Simulation summary

Oxygen replacing fluorine (O_F) in RaMoF₆ [No. 166] (sublattice concentration 1/18) was studied in PBEsol (remark: doubtful: the cells may differ in a second way, such as a distortion that only some of them made, so their differences needn't come from the stated change), where its theoretical widest gap near the Fermi level equals 3.514 eV and its theoretical gap between filled and empty levels equals 0.042 eV.
Within HSE06, Pd substituting for Ge (site 1 of 2) in ZrTiGe2O8 [P2] (1 in 4) is found to have a theoretical widest gap near the Fermi level of 3.409 eV and a theoretical gap between filled and empty levels of 3.409 eV.
Within HSE06, a neutral missing tin atom (V_Sn) in Y₂InSn₂ [No. 127] (vs. pure elements, 30 atoms/cell) (remark: doubtful: it includes the strain energy of another functional's geometry) is found to have a formation energy of 1.1 eV.
Si substituting for Ga (7-fold site) in Ca3Ni3Ga8 [P-1] (1 in 16) was studied in PET-MAD-S 1.6 (machine-learned potential), where its substitution energy equals 0.1 eV.
Within HSE06, platinum replacing copper (Pt_Cu) in SrCu₂O₂ [No. 141] (sublattice concentration 1/12) is found to have a theoretical widest gap near the Fermi level of 1.484 eV, a theoretical gap between filled and empty levels of 0.830 eV, a net spin moment of the cell of 1 μB and a largest spin moment on one atom of 0.269 μB. Measurements on SrCu2O2 (I41/amd) find a band gap of 3.2 eV (p-type).
Within PBEsol, the (110) RuCo₂GeSi₂ surface [No. 99] (8.1 Å slab) is found to have a mean distance to the nearest neighbour of 2.360 Å, a distance between the film's outermost nuclei of 6.701 Å and a shortest distance between two atoms of 2.252 Å.
the (110) Ca₂LaCu surface [No. 99] (5.1 Å slab) was studied in LDA (remark: doubtful: it includes the strain energy of another functional's geometry), where its surface energy equals 0.6 J/m2.
Within HSE06, a neutral zirconium-on-strontium antisite defect (Zr_Sr) in Sr₂Ag₂ZrS₅ [No. 12] (vs. pure elements, 30 atoms/cell) (remark: doubtful: it includes the strain energy of another functional's geometry) is found to have a formation energy of 2.3 eV.
A neutral La interstitial in La2Pt3AuSi4 [P-4m2] (30-atom cell, from the pure elements) was studied in PBEsol, where its formation energy equals 4.6 eV.
Fr₃YLu₂S₆ [No. 12] was studied in r²SCAN (remark: doubtful), where its electron effective mass equals 0.44 m_e.
Within r²SCAN+SOC, Cu2TiTe3 [P21/m] (remark: doubtful: it includes the strain energy of another functional's geometry) is found to have a formation energy of -0.5 eV/atom.
the (110) NbRuNiAl surface [No. 216] (10.7 Å slab) was studied in r²SCAN, where its work function equals 4.4 eV.
The (10-11) surface of Ni2H [P-3m1] (9.6 Å film) was studied in HSE12s, where its theoretical band gap equals 0.0 eV.
Within LDA, bromine replacing sulfur (Br_S) (site 1 of 2) in Sc₄SeS₃ [No. 65] (sublattice concentration 1/12) is found to have a density of states within about 0.4 eV of the Fermi level of 0.562 states/eV per atom.
Within HSE06, Ru₂CoCuAl₄ [No. 99] is found to have a theoretical band gap of 0.0 eV.
Molybdenum replacing hafnium (Mo_Hf) in HfTe [No. 129] (sublattice concentration 1/16) was studied in rVV10, where its density of states within about 0.4 eV of the Fermi level equals 0.609 states/eV per atom.
The (100) surface of Y2ZrP3 [I4/mmm] (5.8 Å film) was studied in vdW-DF3-opt1, where its work function equals 3.9 eV.
Sulfur replacing bromine (S_Br) in ZrIBr₂ [No. 63] (sublattice concentration 1/16) was studied in HSE06+D3(BJ), where its density of states within about 0.4 eV of the Fermi level equals 0.082 states/eV per atom.
Within PBEsol, the (101) surface of Co3Si [I4/mcm] (6.0 Å film) is found to have a work function of 5.0 eV.
A neutral Cu interstitial in SrCuNiF6 [C2] (27-atom cell, from the pure elements) was studied in HSE06 (remark: doubtful: it includes the strain energy of another functional's geometry), where its formation energy equals 2.5 eV.
An ultrathin sheet of CdHgTe₂ [No. 14] (3 monolayers) was studied in r²SCAN+D3(BJ), where its theoretical smallest direct gap equals 0.974 eV.
Within r²SCAN, the (100) Fe₄Pt₂Pd₂Ni surface [No. 12] (16.1 Å slab) is found to have a mean distance to the nearest neighbour of 2.556 Å, a distance between the film's outermost nuclei of 15.16 Å and a shortest distance between two atoms of 2.442 Å.
Within r²SCAN+rVV10, Mg₂CrCo₃S₈ [No. 166] (remark: not the ground state) is found to have a largest spin moment on one atom of 2.802 μB.
Within HSE06, a neutral missing gold atom (V_Au) in Mg₈AuAl₂ [No. 71] (periodic cell with 44 atoms) is found to have a density of states within about 0.4 eV of the Fermi level of 0.311 states/eV per atom.